Simulation summary

Q: What does r²SCAN give for ScNi<sub>5</sub>Al<sub>7</sub> in Imm2?
A: The NN Ni–Al separation is 2.39 Å and the NN Sc–Al separation is 2.78 Å.